First-principles data

CuGd₂O₄ (I4/mmm, No. 139) | r2SCAN+U | incompressibility 157 GPa
NiMg₄O₅ (P3̄m1, No. 164) | r2SCAN+U | ρ 4.22 g/cc | energy relative to competing phases 11 meV/atom